Computed values

BN (F-43m), (110) surface, 9.0 Å film / HSE03 / ionization potential: 7.43 eV